DFT results

transition-state theory on optB88-vdW//r2SCAN+rVV10 predicts that the reaction F* + MoOCl4 → Cl* + MoOFCl3 on amorphous HfO2 with a surface F density of 6.7 nm⁻² (1.19 nm² cell, gas at 10 Pa) (remark: r2SCAN+rVV10 missed its lab check on sticking probabilities; one patch of a glass that a learned potential made; the slab has a lower form; with estimated vibrations) has a log10 of the net rate per site in s⁻¹ at 150 °C, for this reaction in the absence of competing ones of -1.1, a log10 of the net rate per site in s⁻¹ at 250 °C, for this reaction in the absence of competing ones of 1.7, a log10 of the net rate per site in s⁻¹ at 350 °C, for this reaction in the absence of competing ones of 1.8 and a log10 of the net rate per site in s⁻¹ at 450 °C, for this reaction in the absence of competing ones of 1.5. transition-state theory on optB88-vdW//r2SCAN+rVV10 gives the reaction Ru(acac)2(CO)2 → C12H13O6Ru* + H* (by C-H scission, with the H going to the surface's N; Ru(acac)2(CO)2 = bis(acetylacetonato)dicarbonylruthenium) at a full inhibitor layer of aniline (bound by aniline → C6H6N* + ½ H2; 4.5 per nm²), less one molecule per cell, on clean TiN(100) surface (1.78 nm² cell, gas at 10 Pa) (remark: not checked against measurements; an unconfirmed saddle; with estimated vibrations) a log10(k/s⁻¹) from the adsorbed state at 250 °C of -7.8.